Calculated properties

1. Fe$_{3}$Co$_{4}$Ge (No. 123), Co-site Pt, 1 out of 16: DFT (PBEsol) density of states within about 0.4 eV of the Fermi level 0.912 states/eV per atom, spin polarisation near the Fermi level -57.68 %, net spin moment of the cell 55.99 μB, largest spin moment on one atom 2.814 μB
2. BaLa$_{3}$TeS$_{3}$ (No. 74): DFT (PBEsol) density of states within about 0.4 eV of the Fermi level 0.528 states/eV per atom, energy of mixing from BaLa3Te4 and BaLa3S4 in the Cmmm structure 114.6 meV/atom